Simulation summary

- orthorhombic Mg3Ba4 [Cmmm], aluminum atom occupying a magnesium lattice site, 1 in 12: r2SCAN near-Fermi-level density of states (DOS, window half-width ≈ 0.4 eV) 1.285 states/eV per atom
- monoclinic PdScLa2O6 [C2/m], neutral oxygen vacancy (3-fold site), 30-atom cell: HSE06 (remark: doubtful: the average over energy may be far from the value at the Fermi level itself, and can even change the other way) near-Fermi-level density of states (DOS, window half-width ≈ 0.4 eV) 0.174 states/eV per atom
- monoclinic NbHf3Sc2N6 [C2/m], phosphorus atom occupying a nitrogen lattice site (site 1 of 2), 1 in 18: r2SCAN lattice constant a 5.573 Å, b-axis lattice constant 9.646 Å, length of lattice vector c 5.548 Å, ⟨dNN⟩ (dopant site, 6-fold coordination) 2.410 Å, relative variation of the volume per atom 3.123 %
- tetragonal In2IrO6 [P4_2/mnm], (001) slab, 19.7 Å film: r2SCAN+D3(BJ) near-Fermi-level density of states (DOS, window half-width ≈ 0.2 eV) 0.226 states/eV per atom, spin polarization around the Fermi energy 78.19 %, maximum local spin moment 1.217 μ_B
- cubic Al12V [Im-3], (001) slab, 7.5 Å film: LDA (remark: doubtful) near-Fermi-level density of states (DOS, window half-width ≈ 0.2 eV) 0.479 states/eV per atom
- tetragonal Al2PBi [I-42d], silicon atom occupying a phosphorus lattice site, 1 in 8: HSE06 (remark: doubtful: it includes the strain energy of another functional's geometry) energy of substitution 2.3 eV
- orthorhombic Al3Au3La [Pmmn]: r2SCAN lattice constant a 4.404 Å, b-axis lattice constant 7.139 Å, length of lattice vector c 8.663 Å, theoretical density 9.886 g/cm³, mean nearest-neighbor separation 2.671 Å, separation of the closest pair of atoms 2.545 Å
- In6AlPAs6 [Imm2], S substituting for As (site 3 of 3), 1 in 12: r2SCAN energy of substitution 0.1 eV
- SrCa4Au2, (001) film, about 8 Å thick (on the ordered crystal's own axes): r2SCAN near-Fermi-level density of states (DOS, window half-width ≈ 0.2 eV) 0.654 states/eV per atom
- tetragonal Sr3BaSb2O [I4mm], fluorine atom occupying an oxygen lattice site, 1 in 5: r2SCAN+D3(BJ) energy of substitution 0.3 eV
- orthorhombic Bi4Se3O4 [Amm2]: PBEsol E_f -0.9 eV per atom
- B5P2AsSb2 [Imm2], (010) surface, 6.8 Å film: PBEsol EA 4.8 eV
- InAlPSb [R3m], neutral P vacancy (next to 4 Al), 32-atom cell, from the pure elements: SOGGA (remark: doubtful: it includes the strain energy of another functional's geometry) E_form 3.0 eV
- hexagonal AuCaSb [P6_3mc], (10-10) slab, 4.0 Å film: SG4 (remark: doubtful: it includes the strain energy of another functional's geometry) surface energy γ 0.8 J m⁻²
- hexagonal V3Ag2S6Te [P-62m], (10-10) slab, 4.7 Å film: r2SCAN near-Fermi-level density of states (DOS, window half-width ≈ 0.2 eV) 0.503 states/eV per atom
- A15 IrNb3: MN15-L near-Fermi-level density of states (DOS, window half-width ≈ 0.4 eV) 0.786 states/eV per atom